Within r²SCAN, KBaHfTaO6 [F-43m] is found to have a volumetric mass density of 7.66 g/cc and a crystal binding energy relative to isolated atoms of 6.73 eV atom⁻¹.
B<sub>4</sub>ScTa [Immm, no. 71] was studied in r²SCAN, where its volumetric mass density equals 7.96 g/cc, its E<sub>compound</sub> − E<sub>competing</sub> phases equals -23 meV/atom, its crystal binding energy relative to isolated atoms equals 7.05 eV atom⁻¹ and its Fermi-level density of states equals 0.11 per eV per atom.
Ga<sub>2</sub>N<sub>4</sub>SrZn<sub>2</sub> [P4/m, no. 83] was studied in r²SCAN, where its volumetric mass density equals 6.11 g/cc, its E<sub>compound</sub> − E<sub>competing</sub> phases equals 26 meV/atom and its crystal binding energy relative to isolated atoms equals 3.79 eV atom⁻¹.
Sr6MgAl6HfO18 [R-3] was studied in r²SCAN, where its volumetric mass density equals 4.31 g/cc and its crystal binding energy relative to isolated atoms equals 6.10 eV atom⁻¹.
Within r²SCAN, LiSbO3 [R3c] is found to have a volumetric mass density of 5.74 g/cc, an E<sub>compound</sub> − E<sub>competing</sub> phases of 20 meV/atom and a crystal binding energy relative to isolated atoms of 4.36 eV atom⁻¹.
ScHfN2 [I41/amd] was studied in r²SCAN, where its volumetric mass density equals 9.15 g/cc, its E<sub>compound</sub> − E<sub>competing</sub> phases equals -8 meV/atom, its crystal binding energy relative to isolated atoms equals 7.13 eV atom⁻¹ and its Fermi-level density of states equals 0.22 per eV per atom.
CHfNTa [P-3m1, no. 164] was studied in r²SCAN, where its volumetric mass density equals 13.73 g/cc, its crystal binding energy relative to isolated atoms equals 7.85 eV atom⁻¹ and its Fermi-level density of states equals 0.16 per eV per atom.
Ga<sub>5</sub>Te<sub>8</sub>Tl [I-4m2, no. 119] was studied in r2SCAN+rVV10, where its volumetric mass density equals 5.84 g/cc, its E<sub>compound</sub> − E<sub>competing</sub> phases equals 42 meV/atom and its crystal binding energy relative to isolated atoms equals 3.02 eV atom⁻¹.
GeOsS [Pmn21] was studied in r2SCAN+rVV10, where its volumetric mass density equals 10.25 g/cc, its E<sub>compound</sub> − E<sub>competing</sub> phases equals -25 meV/atom and its crystal binding energy relative to isolated atoms equals 5.57 eV atom⁻¹.
Within r²SCAN, CuI<sub>4</sub>TlZn [I222, no. 23] is found to have a volumetric mass density of 5.41 g/cc, an E<sub>compound</sub> − E<sub>competing</sub> phases of 22 meV/atom and a crystal binding energy relative to isolated atoms of 2.35 eV atom⁻¹.
AuGaSe<sub>2</sub> [Ibam, no. 72] was studied in r2SCAN+rVV10, where its volumetric mass density equals 7.36 g/cc, its E<sub>compound</sub> − E<sub>competing</sub> phases equals -1 meV/atom and its crystal binding energy relative to isolated atoms equals 3.52 eV atom⁻¹.
Se<sub>2</sub>Sn<sub>2</sub>Ta [Fmm2, no. 42] was studied in r2SCAN+rVV10, where its volumetric mass density equals 8.02 g/cc, its E<sub>compound</sub> − E<sub>competing</sub> phases equals 80 meV/atom, its crystal binding energy relative to isolated atoms equals 4.58 eV atom⁻¹ and its Fermi-level density of states equals 0.41 per eV per atom.
Pd<sub>2</sub>Si [I4/mmm, no. 139] was studied in r²SCAN, where its volumetric mass density equals 8.71 g/cc, its crystal binding energy relative to isolated atoms equals 4.91 eV atom⁻¹ and its Fermi-level density of states equals 0.357 per eV per atom. Experimentally, Pd2Si (Fe2P type, P-62m) has a density of 9.589 g/cm³ (X-ray density).
B<sub>8</sub>CHgTi<sub>6</sub> [R3m, no. 160] was studied in r²SCAN, where its volumetric mass density equals 6.07 g/cc, its E<sub>compound</sub> − E<sub>competing</sub> phases equals 40 meV/atom, its crystal binding energy relative to isolated atoms equals 6.32 eV atom⁻¹ and its Fermi-level density of states equals 0.14 per eV per atom.
Al<sub>5</sub>CuO<sub>8</sub> [F-43m, no. 216] was studied in r²SCAN, where its volumetric mass density equals 4.22 g/cc, its E<sub>compound</sub> − E<sub>competing</sub> phases equals 115 meV/atom and its crystal binding energy relative to isolated atoms equals 6.08 eV atom⁻¹.
GeTa<sub>3</sub> [P4<sub>2</sub>/n, no. 86] was studied in GGA-PBEsol, where its volumetric mass density equals 15.06 g/cc, its E<sub>compound</sub> − E<sub>competing</sub> phases equals -31 meV/atom and its Fermi-level density of states equals 0.54 per eV per atom. Experimentally, GeTa3 (Fe3P type, I-4) has a density of 14.83 g/cm³ (X-ray density, X-ray powder diffraction).
La3PrSn4O14 [R-3m] was studied in r²SCAN, where its volumetric mass density equals 6.79 g/cc and its E<sub>compound</sub> − E<sub>competing</sub> phases equals 0 meV/atom.
shcherbinaite (O<sub>5</sub>V<sub>2</sub>) was studied in r2SCAN+U+rVV10, where its volumetric mass density equals 3.49 g/cc. Experimentally, it has a density of 3.36 g/cm³ (293 K).
Within r²SCAN, BrLu<sub>3</sub>O<sub>4</sub> [Cmcm, no. 63] is found to have a volumetric mass density of 8.57 g/cc, an E<sub>compound</sub> − E<sub>competing</sub> phases of 10 meV/atom and a crystal binding energy relative to isolated atoms of 6.80 eV atom⁻¹.
Within r2SCAN+U, O<sub>11</sub>Ta<sub>2</sub>W<sub>2</sub> [C2, no. 5] is found to have a volumetric mass density of 7.22 g/cc and an E<sub>compound</sub> − E<sub>competing</sub> phases of 10 meV/atom.
Within r²SCAN, Sc<sub>3</sub>SeSi<sub>2</sub> [Pmmn, no. 59] is found to have a volumetric mass density of 3.97 g/cc, an E<sub>compound</sub> − E<sub>competing</sub> phases of 5 meV/atom, a crystal binding energy relative to isolated atoms of 5.19 eV atom⁻¹ and a Fermi-level density of states of 0.50 per eV per atom.
Al<sub>6</sub>P<sub>6</sub>PbS<sub>24</sub>Se<sub>2</sub> [P1, no. 1] was studied in r2SCAN+rVV10, where its volumetric mass density equals 2.54 g/cc, its E<sub>compound</sub> − E<sub>competing</sub> phases equals 44 meV/atom and its crystal binding energy relative to isolated atoms equals 3.86 eV atom⁻¹.
BiCs<sub>3</sub>Te<sub>3</sub> [Pnma, no. 62] (no spin) was studied in r2SCAN+rVV10, where its volumetric mass density equals 4.60 g/cc and its crystal binding energy relative to isolated atoms equals 2.73 eV atom⁻¹.
Within r2SCAN+rVV10, Ac<sub>2</sub>AgSbSe<sub>5</sub> [Pnma, no. 62] is found to have a volumetric mass density of 7.25 g/cc and a crystal binding energy relative to isolated atoms of 4.38 eV atom⁻¹.